DFT results

* 4H-silicon carbide, Cl_C defect, at a hexagonal (h) C lattice site, total spin moment 1 μB in the +2 charge state and 0 μB in the +1 charge state: DFT-HSE06 (remark: the spin is unsure; such values missed their lab check) photoluminescence linewidth at 0 K for recombination of a conduction-band electron with the defect in charge state +2 0.30 eV, full width at half maximum of the emission band at 0 K for hole capture at charge +1 0.46 eV
* beta-silicon nitride, nearest-neighbor Si_N–V_N pair, N sites with 3 Si ligands, mean bond length 1.73 Å, and 3 Si ligands, mean bond length 1.74 Å, net spin moment 1 μB when the charge is +1 and 0 μB when it is 0, metastable geometry at charge +1: DFT-HSE06 (remark: such values missed their lab check) photoluminescence linewidth at 0 K for recombination of a conduction-band electron with the defect in charge state +1 0.59 eV
* monoclinic hafnium oxide, nearest-neighbor H_i–N_i pair, N↑ − N↓ equivalent to 1 μB at q = +1 and 0 μB at q = 0, higher-lying local minimum at q = 0: DD-r2SCAN (remark: one charge is never the lowest (negative U); the host also self-traps holes; such values missed their lab check) full width at half maximum of the emission band at 0 K for hole capture at charge 0 0.57 eV
* alpha-quartz silica (space group P3221, #154), Mg_Si defect, N↑ − N↓ equivalent to 1 μB at q = +1 and 0 μB at q = 0: DD-r2SCAN (remark: it has rearranged away from the named sites; the same atoms are lower as another defect; such values missed their lab check) photoluminescence linewidth at 0 K for recombination of a conduction-band electron with the defect in charge state +1 0.68 eV, full width at half maximum of the emission band at 0 K for hole capture at charge 0 0.66 eV